Simulation summary

r²SCAN+rVV10 predicts that one NH3 molecule in densified amorphous SiO2 (at one cell's bottleneck, in a ring of 8 Si and 8 O atoms, centred 1.9 Å from the nearest atom of the undisturbed glass, closest contact H to O 1.99 Å) (remark: the glass is a bond-switching model) has a distance covered in the barrier-crossing hop of 2.9 Å, a maximum net displacement of a glass atom in the jump over the barrier of 0.3 Å, a diffusion barrier of that individual hop from its less stable site, with coarser settings of 0.88 eV and a single-hop migration barrier from the deeper site (coarser settings) of 1.40 eV.